Simulation summary

crystal & symmetry & case & functional & remark & result \\
\hline
P2S3Se3Sn & R3, no. 146 & - & r²SCAN+rVV10 and r²SCAN & - & maximum thickness-shear electromechanical coupling coefficient k² 0.5 %; highest e31,f under substrate clamping 0.16 C/m2; largest energy harvesting figure of merit e31,f²/ε 0.23 GPa \\
Zn3(BO3)(PO4) & Cm & at 300 K & r²SCAN & - & κph ∥ a 1.8 W/(m·K); lattice thermal conductivity along the b axis 1.4 W/(m·K); lattice part of the thermal conductivity along c 2.0 W/(m·K) \\
BaF5Ga & P212121, no. 19 & - & r²SCAN & - & maximum polar-mode LO frequency ωLO 595 1/cm \\
shannonite (dilead oxide carbonate) & - & - & r²SCAN & signs depend on the cell's orientation & e14 0.14 C/m2; e25 0.02 C/m2; e36 -0.13 C/m2 \\
CaMgSn & P-62m, no. 189 & T = 300 K & r²SCAN & - & median free path ℓ of the phonons that carry heat 48 nm; median group speed of heat-conducting phonon modes 2.7 km/s; median lifetime of the phonons responsible for heat conduction 15 ps \\
Pd3B & Pnma & - & r²SCAN & - & mean vibrational wavenumber of the Pd sublattice 144 1/cm; mean vibrational wavenumber of the B sublattice 400 1/cm \\
Cs3AlTe3 & P21/c & - & r²SCAN+rVV10 & - & mean vibrational wavenumber of the Cs sublattice 51 1/cm; mean vibrational wavenumber of the Al sublattice 274 1/cm; mean vibrational wavenumber of the Te sublattice 82 1/cm \\
Cu2MgSnTe4 & I-42m, no. 121 & - & r²SCAN+rVV10 & - & rms vibrational amplitude of copper along a single axis at T = 0 K 0.054 Å; rms vibrational amplitude of magnesium along a single axis at T = 0 K 0.063 Å; rms vibrational amplitude of tin along a single axis at T = 0 K 0.040 Å; rms vibrational amplitude of tellurium along a single axis at T = 0 K 0.041 Å \\
As3La8S4Se & R-3m, no. 166 & - & r²SCAN & - & phonon energy at which the cumulative resistivity at 77 K reaches 50% of its total 13 meV \\
zinc-blende indium monoantimonide & - & In 3d5/2 & HSE & - & core-level binding energy referenced to the VBM 441.51 eV \\
AgF3Rb & I4/mcm, no. 140 & p-type conduction & r²SCAN+SOC & The undoped crystal's own electrons and holes change the coefficient by 10 μV/K or more up to 10²¹ per cm³ at 300 K, up to 10²¹ at 600 K and up to 10²¹ at 900 K, and the second set's often at heavier doping and lower temperature too. Those values, of which some even have their sign reversed, hang on the overlap, and on giving electrons and holes the same relaxation time. r2SCAN can close a real gap. HSE06 gives these bands no gap & Seebeck coefficient S at T = 900 K and doping concentration 1e+18 cm⁻³ -2 μV/K; Seebeck coefficient S at T = 900 K and doping concentration 1e+19 cm⁻³ -2 μV/K; Seebeck coefficient S at T = 900 K and doping concentration 1e+20 cm⁻³ -2 μV/K; Seebeck coefficient S at T = 900 K and doping concentration 1e+21 cm⁻³ 5 μV/K \\
Ag3AsS4 (silver tetrathioarsenate) & Pmn21, no. 31 & - & r²SCAN+SOC & The undoped crystal's own electrons and holes change the coefficient by 10 μV/K or more up to 10¹⁹ per cm³ at 900 K, and the second set's often at heavier doping and lower temperature too. Those values hang on the gap, and on giving electrons and holes the same relaxation time. r2SCAN usually makes a gap too narrow. HSE06 gives these bands a gap of 1.56 eV & thermoelectric power of the undoped crystal parallel to the a axis at 600 K -359 μV/K; thermoelectric power of the undoped crystal parallel to the a axis at 900 K -264 μV/K; undoped b-axis Seebeck coefficient at 600 K -592 μV/K; undoped b-axis Seebeck coefficient at 900 K -399 μV/K; Seebeck coefficient Sc of the undoped material at 600 K -610 μV/K; Seebeck coefficient Sc of the undoped material at 900 K -400 μV/K \\